{"formula": "ZnIn5S8", "sg": "F-43m", "xc": "r2SCAN+rVV10", "shear modulus G [GPa]": 19, "elastic modulus [GPa]": 52}
{"formula": "Pb3GeO5", "sg": "P21", "xc": "Meep, on r2SCAN+rVV10 with the gap of HSE06", "WGP extinction ratio at 248 nm [dB]": 27.8, "248 nm transmittance as a wire-grid polarizer [%]": 44}
{"formula": "CdGaSbTe", "sg": "R3m", "xc": "r2SCAN+rVV10", "r2SCAN phonon thermal conductivity in the a direction at 300 K from Boltzmann transport theory [W/mK]": 7.38, "lattice thermal cond. κ_latt ∥ b (T = 300 K, r2SCAN, Boltzmann eq.) [W/mK]": 7.38, "lattice thermal conductivity along the c axis at 300 K (BTE, r2SCAN) [W/mK]": 5.85, "cutoff MFP giving half of the total lattice thermal conductivity at 300 K by the BTE with the r2SCAN meta-GGA [nm]": 52.3, "Tr(κ_L)/3 of the isotopically pure material at 300 K (BTE, r2SCAN functional) [W/mK]": 7.00, "four-phonon scattering rate of heat-carrying phonons normalized to their total rate at 300 K (Boltzmann equation, r2SCAN functional) [%]": 21.3}
{"formula": "RbCo3O6", "sg": "C2/m", "xc": "r2SCAN", "bulk modulus [GPa]": 74}